Calculated properties

GaRbGeBr6 (#149) | r2SCAN | E_form -1.13 eV atom⁻¹
InAgRh2 (#123) | PET-OMat-S (machine-learned potential) | E_form -0.04 eV atom⁻¹
Ti3Mo3Ge2Si (P-62m) | PBEsol (remark: without LO-TO splitting) | highest optical phonon frequency at Γ 456 cm⁻¹
AgCuPS4 (I-4), -4.5% biaxial strain in the (001) plane | HSE06 | calculated band gap 0.00 eV
Au2Pt (#12) | r²SCAN+SOC | DOS within ~0.2 eV of EF 0.491 states/eV per atom
ZnCd2BeSe4 (#160) | PET-OMAD-S (machine-learned potential) (remark: without LO-TO splitting) | highest optical phonon frequency at Γ 521 cm⁻¹
Y4N2BrCl5 (#8) | r2SCAN | E_form -2.43 eV atom⁻¹
Pt3Pd3La4Y2 (#139) | HSEsol | calculated band gap 0.00 eV
Sr2BN2Cl (R-3m) | BEEF-vdW | effective mass of electrons 0.43 m_e
Mg4Sc4CoNi (Cmmm) | vdW-DF-cx | calculated band gap 0.00 eV
ZrNiO3 (#148), +0.5% biaxial strain in the (10-10) plane | rigid-ion Morse (force field) | strain energy 0.495 meV/atom | mean in-plane normal stress in the tension-positive convention 1.341 GPa
CdI2-type HfSe2 | rev-vdW-DF2 | volume per atom 25.1 A^3/atom
SnGaPd (#216) | HSE03 | lowest zone-center optical phonon frequency (negative if imaginary) 127.9 cm⁻¹
SnAg2Sb (#225) | HSE06 | volume per atom 22.7 A^3/atom
AgW5 (#65) | r2SCAN | DOS within ~0.2 eV of EF 0.786 states/eV per atom | direction-averaged ωp 4.256 eV | bulk resistivity × MFP, directional mean 12.25 10⁻¹⁶ Ω m²
Pt4CrV (#47), +3% uniaxial strain along [010] | PBEsol | volume per atom 14.1 A^3/atom